First-principles data

crystal	space group	system	theory	remark	result
β-Mg₂SiO₄	-	substitutional Pb impurity at the Si site (Pb_Si), 1 in 8	rMS-RPBEl	doubtful: it includes the strain energy of another functional's geometry	substitution energy E_sub 6.88 eV
alpha-NaSbS₂	-	(0 0 1) facet, 8.5 Å film	DFT-HSE06	-	average nearest-neighbor distance ⟨d_NN⟩ 2.547 Å; film thickness t from the outermost nuclear positions 5.841 Å; shortest nearest-neighbor distance 2.361 Å
Ir₃Zn	P6̄m2, hexagonal	(112̄0) facet, 6.8 Å film	DFT-r2SCAN	doubtful: it includes the strain energy of another functional's geometry	specific surface energy 2.64 J m-2
Ti₃Ru₂Sn₃	P6̄2m, hexagonal	-	r2SCAN+SOC	-	electronic density of states near the Fermi level (within about 0.4 eV) 0.519 states/eV per atom
Fe₆GaSi	P4/mmm, tetragonal	-	DFT-r2SCAN	-	electronic density of states near the Fermi level (within about 0.4 eV) 0.734 states/eV per atom; DOS spin polarization near E_F -43.67 %; maximum spin magnetic moment on a single atom 2.582 Bohr magnetons
BaPt₂Sb₂	C2/m, monoclinic	(1 1 0) facet, 4.8 Å film	vdW-DF2	-	electronic density of states near the Fermi level (within about 0.2 eV) 0.536 states/eV per atom
Ga₃AlP₃Sb	Pmm2, orthorhombic	neutral antisite P on the Sb sublattice (P_Sb), 32-atom cell, from the pure elements	DFT-HSE06	doubtful: it includes the strain energy of another functional's geometry	ΔE_f -0.78 eV
Ca₂MnO₄	Pbam, orthorhombic	(0 1 0) facet, 13.9 Å film	DFT-PBEsol	-	specific surface energy 1.62 J m-2